First-principles data

formula	space group	method	result
Sr2VO4	C2/m	r2SCAN+U	minimum V–O interatomic distance 1.87 Å; minimum Sr–O interatomic distance 2.45 Å
Cs12PaO7	R-3	r2SCAN+rVV10	minimum Pa–O interatomic distance 2.21 Å; minimum Cs–O interatomic distance 2.79 Å
Fe5Al4Si	P4/mmm	r²SCAN	minimum Fe–Si interatomic distance 2.34 Å; minimum Fe–Al interatomic distance 2.43 Å
CuMg30SnO32	P4/mmm	r²SCAN	minimum Mg–O interatomic distance 2.00 Å; minimum Cu–O interatomic distance 2.07 Å; minimum Sn–O interatomic distance 2.16 Å
Cs6AlS4	P63mc	r2SCAN+rVV10	minimum Al–S interatomic distance 2.29 Å; minimum Cs–S interatomic distance 3.48 Å
RbTeF6	R-3m	r²SCAN	minimum Te–F interatomic distance 1.96 Å; minimum Rb–F interatomic distance 2.97 Å
Sr4RhGe	C2/c	r²SCAN	minimum Sr–Rh interatomic distance 3.07 Å; minimum Sr–Ge interatomic distance 3.26 Å
Sr5P3	P63/mcm	r2SCAN+rVV10	minimum Sr–P interatomic distance 3.02 Å
AgCuCoF6	P-31c	r2SCAN+U	minimum Cu–F interatomic distance 1.93 Å; minimum Co–F interatomic distance 2.04 Å; minimum Ag–F interatomic distance 2.34 Å
BaAg2AsS4	I222	r2SCAN+rVV10	minimum As–S interatomic distance 2.32 Å; minimum Ag–S interatomic distance 2.47 Å; minimum Ba–S interatomic distance 3.27 Å
Ba3NpRe2N8	P-3m1	r²SCAN	minimum Re–N interatomic distance 1.75 Å; minimum Np–N interatomic distance 2.31 Å; minimum Ba–N interatomic distance 2.58 Å
Sr5Ge2P	I4/mcm	r²SCAN	nearest-neighbour Ge–Ge distance 2.64 Å; minimum Sr–Ge interatomic distance 3.25 Å; minimum Sr–P interatomic distance 3.40 Å
Cs6I5	C2/m	r2SCAN+rVV10	minimum Cs–I interatomic distance 3.83 Å
La7P5S	Cmcm	r2SCAN+rVV10	minimum La–P interatomic distance 2.84 Å; minimum La–S interatomic distance 3.00 Å
Rb6I5	C2/m	r2SCAN+rVV10	minimum Rb–I interatomic distance 3.64 Å
Ba4AuBiI2	P2/m	r2SCAN+rVV10	minimum Ba–Au interatomic distance 3.33 Å; minimum Ba–Bi interatomic distance 3.43 Å; minimum Ba–I interatomic distance 3.62 Å
Ba5Sr	P4/mmm	r²SCAN	minimum Ba–Sr interatomic distance 4.33 Å; nearest-neighbour Ba–Ba distance 4.44 Å
CrMnRuGe	I-4m2	r²SCAN	minimum Cr–Ge interatomic distance 2.66 Å; minimum Mn–Ru interatomic distance 2.66 Å
Rb4UPu3S8	R-3m	r2SCAN+rVV10	minimum U–S interatomic distance 2.81 Å; minimum Pu–S interatomic distance 2.82 Å; minimum Rb–S interatomic distance 3.32 Å
BiU2O2	I4/mmm	r²SCAN	minimum U–O interatomic distance 2.34 Å; minimum Bi–U interatomic distance 3.45 Å
Ba6In5N	R-3c	r²SCAN	minimum Ba–N interatomic distance 2.78 Å; nearest-neighbour In–In distance 3.06 Å
Rb2AmO3	C2/m	r²SCAN	minimum Am–O interatomic distance 2.26 Å; minimum Rb–O interatomic distance 2.71 Å
Ca5Sn2Bi	I4/mcm	r²SCAN	nearest-neighbour Sn–Sn distance 2.94 Å; minimum Ca–Sn interatomic distance 3.22 Å; minimum Ca–Bi interatomic distance 3.45 Å
Ba8AuIn2	C2/m	r²SCAN	minimum Ba–Au interatomic distance 3.44 Å; minimum Ba–In interatomic distance 3.56 Å
LiMoCl6	P1	r2SCAN+U+rVV10	minimum Mo–Cl interatomic distance 2.25 Å; minimum Li–Cl interatomic distance 2.46 Å
Na2MgPaTe4	P2/m	r2SCAN+rVV10	minimum Mg–Te interatomic distance 3.01 Å; minimum Pa–Te interatomic distance 3.06 Å; minimum Na–Te interatomic distance 3.18 Å
Np(HPO3)2	P-3m1	r2SCAN+rVV10	minimum H–P interatomic distance 1.40 Å; minimum P–O interatomic distance 1.52 Å; minimum Np–O interatomic distance 2.22 Å
Ba6PdAs2	C2/m	r2SCAN+rVV10	minimum Ba–Pd interatomic distance 3.18 Å; minimum Ba–As interatomic distance 3.19 Å
SrCa5	Cm	r²SCAN	minimum Sr–Ca interatomic distance 3.98 Å
Y6Pt2AsSe3	C2/m	r²SCAN	minimum Y–Pt interatomic distance 2.82 Å; minimum Y–As interatomic distance 2.86 Å; minimum Y–Se interatomic distance 2.91 Å
CaYB	Cmcm	r²SCAN	nearest-neighbour B–B distance 1.76 Å; minimum Y–B interatomic distance 2.62 Å; nearest-neighbour Ca–Ca distance 3.29 Å
SrCa2Zn	Immm	r²SCAN	minimum Ca–Zn interatomic distance 3.09 Å; minimum Sr–Zn interatomic distance 3.57 Å